Calculated properties

- freestanding (010)-oriented monoclinic Hf0.5Zr0.5O2 (P21/c) thin film with a thickness of 6 cation layers, Hf and Zr alternating from plane to plane, clean and uncapped: r2SCAN+rVV10 (remark: not checked against measurements) effective coordination number in cation layer 1 (counted from the surface, mean of both faces) 5.25, effective coordination number in cation layer 2 (counted from the surface, mean of both faces) 6.5, effective coordination number in cation layer 3 (counted from the surface, mean of both faces) 6.55
- free-standing (110) slab of nonpolar orthorhombic (Pbcn) HfO2 with 3 cation layers, clean slab, indexed to a 4.9 × 5.7 × 5.2 Å bulk cell: r2SCAN+rVV10 (remark: not checked against measurements) effective coordination number in cation layer 1 (counted from the surface, mean of both faces) 5.3, effective coordination number in cation layer 2 (counted from the surface, mean of both faces) 5.9
- a free-standing (110) film of 8 cation layers cut from polar orthorhombic (Pca21) ZrO2, polar axis c, with 3 NH3 taken up on each face per 37 Å² cell: r2SCAN+rVV10 (remark: not checked against measurements) effective coordination number in cation layer 1 (counted from the surface, mean of both faces) 6.3, effective coordination number in cation layer 2 (counted from the surface, mean of both faces) 6.6, effective coordination number in cation layer 3 (counted from the surface, mean of both faces) 6.8, effective coordination number in cation layer 4 (counted from the surface, mean of both faces) 6.7
- (010)-oriented freestanding β-Ga2O3 (C2/m) film 10 cation layers thick, hkl in the 12.2 × 3.0 × 5.8 Å cell setting, O → 2 F substitution at a coverage of 3 per 69 Å² on each surface: r2SCAN+rVV10 (remark: not checked against measurements) effective coordination number in cation layer 1 (counted from the surface, mean of both faces) 4.8, effective coordination number in cation layer 2 (counted from the surface, mean of both faces) 4.9, effective coordination number in cation layer 3 (counted from the surface, mean of both faces) 4.8, effective coordination number in cation layer 4 (counted from the surface, mean of both faces) 4.9, effective coordination number in cation layer 5 (counted from the surface, mean of both faces) 4.9